DFT results

formula, symmetry, functional, conduction-band effective mass [m₀]
Ca7SnN6, Ibam, r2SCAN, 0.32
NaYI4, P2/m, r²SCAN+rVV10, 1.00
Rb2SnBr6, I4/m, r²SCAN+rVV10, 0.37
La2Cu2O5, C2/m, r2SCAN, 6.10